At the r²SCAN level, Ti4CoSn (P4/mcc, no. 124) shows a main component Vzz of the EFG tensor at Ti of 2.22 ×10²¹ V/m², an asymmetry parameter η of the Ti EFG tensor of 0.27, a Ti quadrupolar coupling constant CQ (absolute value) of 13.3 MHz, a max. NQR freq. (Ti) of 2.82 MHz, a main component Vzz of the EFG tensor at Co of 1.80 ×10²¹ V/m² and an asymmetry parameter η of the Co EFG tensor of 0.00.